* rhodium silicide (RhSi) (space group Pnma), Bᵢ center, under 1 bar each of B2H6 and H2, if no compound forms: r2SCAN+rVV10 on rescaled r2SCAN geometries (remark: not checked against measurements; beyond the dilute limit, so only a formal value) log₁₀ solubility of B (B/host atomic ratio) at 800 °C -0.5
* W (space group Im-3m), interstitial B, under 1 bar each of B2H6 and H2, if no compound forms: r²SCAN (remark: this method missed its lab check on heats of solution) log₁₀ solubility of B (B/host atomic ratio) at 100 °C -24.0, log₁₀ solubility of B (B/host atomic ratio) at 400 °C -10.9, log₁₀ solubility of B (B/host atomic ratio) at 800 °C -4.7
* titanium trialuminide (TiAl₃) (space group I4/mmm), Bᵢ center, under 1 bar each of B2H6 and H2, if no compound forms: RPBE on rescaled r2SCAN geometries (remark: not checked against measurements) log₁₀ solubility of B (B/host atomic ratio) at 100 °C -7.0
* titanium (Ti) (space group P6₃/mmc), Bᵢ center, under 1 bar each of B2H6 and H2, if no compound forms: r2SCAN+rVV10 on rescaled r2SCAN geometries (remark: the same calculation in r2SCAN missed its lab check on heats of solution; beyond the dilute limit, so only a formal value) log₁₀ solubility of B (B/host atomic ratio) at 100 °C 12.6, log₁₀ solubility of B (B/host atomic ratio) at 400 °C 9.3, log₁₀ solubility of B (B/host atomic ratio) at 800 °C 7.9
* Cu (space group Fm-3m), B trapped at a vacancy, vacancies in equilibrium, under 1 bar each of B2H6 and H2, if no compound forms: PBEsol on rescaled r2SCAN geometries (remark: not checked against measurements) log₁₀ solubility of B (B/host atomic ratio) at 100 °C -14.3, log₁₀ solubility of B (B/host atomic ratio) at 400 °C -4.7
* trinickel aluminide (Ni₃Al) (space group Pm3̄m), Bᵢ center, under 1 bar each of B2H6 and H2, if no compound forms: RPBE on rescaled r2SCAN geometries (remark: not checked against measurements; run without spin, though r2SCAN would give the crystal moments; beyond the dilute limit, so only a formal value) log₁₀ solubility of B (B/host atomic ratio) at 100 °C 16.5, log₁₀ solubility of B (B/host atomic ratio) at 400 °C 11.1, log₁₀ solubility of B (B/host atomic ratio) at 800 °C 8.7
* scandium trialuminide (Al₃Sc) (space group Pm3̄m), Bᵢ center, under 1 bar each of B2H6 and H2, if no compound forms: RPBE on rescaled r2SCAN geometries (remark: not checked against measurements; beyond the dilute limit, so only a formal value) log₁₀ solubility of B (B/host atomic ratio) at 800 °C -1.5
* ruthenium (Ru) (space group P6₃/mmc), bound vacancy–boron pair, vacancies in equilibrium, under 1 bar each of B2H6 and H2, if no compound forms: RPBE on rescaled r2SCAN geometries (remark: not checked against measurements; beyond the dilute limit, so only a formal value) log₁₀ solubility of B (B/host atomic ratio) at 800 °C -1.6